DFT results

When cubic spinel CdIn₂O₄ is calculated with r2SCAN+rVV10, the E_f is -1.75 eV/atom.
We ran r²SCAN on the (111) surface of FePd₆Bi (space group P4/mmm) and found that its E_surf is 1.40 J/m².
We ran HSE06 on Y₃ScO₆ (space group R3̄) and found that its theoretical band-gap energy is 6.22 eV.
We ran r²SCAN on the (010) surface of HfFeAl (space group Cmcm) and found that its E_surf is 2.11 J/m².
We ran r²SCAN on the (112̄1) surface of ScFe₃B₂ (space group P6/mmm) and found that its E_vac − EF is 4.00 eV.
We ran r²SCAN on Ba₂Ir₅B₄ (space group Fmmm) and found that its magnetic moment per atom is 0.00 μB/atom.
When Tl2MoF5 (space group Pnma) is calculated with derived from the RPA on the spins' coupling (on r2SCAN+U's orbitals), the energy gain of the best antiparallel spin arrangement over parallel alignment in the random phase approximation is 26 meV per magnetic atom.
When Ba₄Bi₂O₉ (space group P1̄) is calculated with evGW0, the theoretical band-gap energy is 2.77 eV.